Crystal  Symmetry  Method  Result
trigonal Al2 Mn1 Ni1  P-3m1, trigonal  r2SCAN  formation energy per atom -0.44 eV/atom
monoclinic Au3 Mo7 Pd1 Ta1  C2/m, monoclinic  r2SCAN  density 13.25 g/cm3; E_compound − E_competing phases 115 meV atom⁻¹; cohesive energy 5.12 eV/atom; N(EF) 0.56 per eV per atom
AlSi23C23N  Pm  HSE06  theoretical bandgap 2.79 eV
KLa3Te4  P63/mmc  r2SCAN+rVV10  formation energy per atom -1.78 eV/atom
orthorhombic Ga1 N4 Na4 V1  I222, orthorhombic  r2SCAN  E_compound − E_competing phases 7 meV atom⁻¹
monoclinic Bi10 Pb13 Te15(001)  Cm, monoclinic  r2SCAN+rVV10  E_surf 0.28 J m⁻²
NaHg2GaSe4  I-4  HSE06  formation energy per atom -0.62 eV/atom
tetragonal ordered BeGe0.5Si0.5As2  I-4, tetragonal  HSE06 with spin-orbit coupling  theoretical bandgap 1.14 eV
Cu2RhGeSe4  I-42m  HSE06  maximum local moment m_max 1.62 Bohr magnetons; Js 0.00 T; magnetic energy difference ΔE = E_other − EFM (lowest-energy other order) -88 meV per magnetic atom
tetragonal B2 Co9 Ge4  I-42m, tetragonal  r2SCAN  V/N 10.7 Å3/atom
Ca12IrPb4  Im-3m  r2SCAN  density 4.57 g/cm3; cohesive energy 2.99 eV/atom; N(EF) 0.766 per eV per atom
hexagonal C2 Tl1 Zr4(0001)  P63/mmc, hexagonal  r2SCAN  workfunction 4.52 eV
monoclinic Al1 Pd1 Te2  P2/m, monoclinic  r2SCAN+rVV10  E_exfol 20.0 meV/Å²
orthorhombic Ag24 Ca7 Cu1 F48  Cmm2, orthorhombic  r2SCAN  theoretical bandgap 0.00 eV
monoclinic Os1 Pd1 Sb1 Te3  P21, monoclinic  r2SCAN  bulk modulus B 101 GPa
tetragonal Ge1 Pt2  I4/mmm, tetragonal  r2SCAN  magnetic moment 0.00 Bohr magnetons per atom